ordered Pb2CdS1.5Se1.5(010) slab (space group C2/m), 12.4 Å thick by HSE => electron affinity 3.23 eV